Si(111):CH3 (one CH3 bound to each first-layer Si), etch step (*Si)3Si(CH3) + HF(g) → (*Si)3SiF + CH4(g) (HF replacing CH3), computational cell spanning 1.15 nm² in the surface plane by transition-state theory on RPBE//r2SCAN+rVV10 (remark: r2SCAN+rVV10 missed its lab check on barriers) -> base-10 logarithm of the reaction rate in s⁻¹ per unoccupied site, starting from the gaseous reactant at 1 Torr and 25 °C -35.9, base-10 logarithm of the reaction rate in s⁻¹ per unoccupied site, starting from the gaseous reactant at 1 Torr and 250 °C -19.2, base-10 logarithm of the reaction rate in s⁻¹ per unoccupied site, starting from the gaseous reactant at 1 Torr and 600 °C -10.2